Calculated properties

| Compound | Space group | Theory | Remark | Negative of the reaction energy for H₂ uptake [eV per molecule] |
|---|---|---|---|---|
| Al₂CoZr₆ | No. 189 | r2SCAN | the crystal is unstable | 1.97 |